Simulation summary

compound  symmetry  theory  modulus of rigidity [GPa]  tensile modulus [GPa]  Poisson coefficient  density ρ [g cm⁻³]  hydrostatic bulk modulus [GPa]  universal elastic anisotropy index
orthorhombic Mo3Cr3Ge2  No. 25  DFT (r2SCAN)  109  267  0.23  8.69  165  0.12